Calculated properties

r2SCAN on HSE06 geometries gives Y on Zr's site next to a vacancy of O in monoclinic ZrO2 (P21/c) (charge 0, spin 1/2, on the O site with 3 Zr at a mean 2.09 Å, about C1 symmetry, nucleus: Zr with 6 O at 2.04 to 2.26 Å, with the most spin) (remark: hardly checked against measurements for such a metal; much of the isotropic part may be the PAW potential's error; the isotropic part is numerically unsure by about 3 MHz; the orbital term is left out, and may be large; the isotropic part lacks core polarization; in a test radical the isotropic part was over 25% off the all-electron value) an a_iso(⁹¹Zr) of -84.9 MHz.